Computed values

r2SCAN meta-GGA gives YBe2Si2 (P-3m1) a mass per unit volume of 3.25 g/cm3, a formation energy ΔE$_{cp}$ relative to the most competing phases of 260 meV atom⁻¹, an E$_{coh}$ per atom of 4.42 eV per atom and a DOS(E$_{F}$) of 0.37 per eV per atom.

r2SCAN meta-GGA predicts that Ga$_{2}$Ca$_{4}$As$_{2}$S$_{3}$ (P-6m2, hexagonal) has a mass per unit volume of 3.55 g/cm3, a formation energy ΔE$_{cp}$ relative to the most competing phases of 31 meV atom⁻¹ and an E$_{coh}$ per atom of 4.26 eV per atom.

rev-vdW-DF2 gives Ca$_{3}$GeTe$_{4}$ (R3m, rhombohedral) a mass per unit volume of 4.67 g/cm3.

r2SCAN+rVV10 predicts that CaGeN (P4/nmm, tetragonal) has a mass per unit volume of 4.47 g/cm3, a formation energy ΔE$_{cp}$ relative to the most competing phases of 24 meV atom⁻¹, an E$_{coh}$ per atom of 4.53 eV per atom and a DOS(E$_{F}$) of 0.17 per eV per atom.

r2SCAN meta-GGA predicts that cubic CsClO$_{4}$ has a mass per unit volume of 3.14 g/cm3, a formation energy ΔE$_{cp}$ relative to the most competing phases of 32 meV atom⁻¹ and an E$_{coh}$ per atom of 2.96 eV per atom. Experimentally, CsClO4 (orthorhombic, Pnma) has a density of 3.327 g/cm³ (277 K).

DFT (PBEsol) predicts that LiBO$_{2}$ (Pna2$_{1}$, orthorhombic) has a mass per unit volume of 2.87 g/cm3. As measured, LiBO2 (P21/c) has a density of 2.18 g/cm³.

rev-vdW-DF2 gives ZrSnSe3 (P21/m) a mass per unit volume of 5.40 g/cm3 and a formation energy ΔE$_{cp}$ relative to the most competing phases of 33 meV atom⁻¹.

r2SCAN meta-GGA gives PtCeN (Cmcm, orthorhombic) a mass per unit volume of 10.99 g/cm3, an E$_{coh}$ per atom of 5.87 eV per atom and a DOS(E$_{F}$) of 0.211 per eV per atom.

optB86b-vdW predicts that CsCl-type TlCl has a mass per unit volume of 7.18 g/cm3 and a formation energy ΔE$_{cp}$ relative to the most competing phases of -195 meV atom⁻¹. As measured, it has a density of 7.004 g/cm³ (cubic).

DFT (PBEsol) predicts that Y$_{2}$Li$_{2}$S$_{3}$ (R-3m, rhombohedral) has a mass per unit volume of 3.77 g/cm3 and a DOS(E$_{F}$) of 0.25 per eV per atom.

r2SCAN meta-GGA gives CdAg$_{4}$Pt$_{4}$ (I4/mmm, tetragonal) a mass per unit volume of 14.87 g/cm3, a formation energy ΔE$_{cp}$ relative to the most competing phases of 74 meV atom⁻¹, an E$_{coh}$ per atom of 3.99 eV per atom and a DOS(E$_{F}$) of 0.38 per eV per atom.

r2SCAN meta-GGA gives KF$_{3}$ (R-3m, rhombohedral) a mass per unit volume of 2.75 g/cm3, a formation energy ΔE$_{cp}$ relative to the most competing phases of 15 meV atom⁻¹ and an E$_{coh}$ per atom of 2.43 eV per atom.

rev-vdW-DF2 predicts that Zn$_{2}$MgLi$_{3}$Sb$_{3}$ (Imm2, orthorhombic) has a mass per unit volume of 4.45 g/cm3 and a formation energy ΔE$_{cp}$ relative to the most competing phases of 17 meV atom⁻¹.

r2SCAN meta-GGA gives Li3GaF6 (C2/m) a mass per unit volume of 3.43 g/cm3 and an E$_{coh}$ per atom of 4.34 eV per atom.

r2SCAN meta-GGA predicts that PdFe$_{2}$Ge (P4/mmm, tetragonal) has a mass per unit volume of 8.97 g/cm3, a formation energy ΔE$_{cp}$ relative to the most competing phases of 142 meV atom⁻¹, an E$_{coh}$ per atom of 4.42 eV per atom and a DOS(E$_{F}$) of 0.57 per eV per atom.

r2SCAN+rVV10 gives CdK$_{4}$P$_{2}$ (R-3m, rhombohedral) a mass per unit volume of 2.22 g/cm3, a formation energy ΔE$_{cp}$ relative to the most competing phases of -46 meV atom⁻¹ and an E$_{coh}$ per atom of 2.19 eV per atom.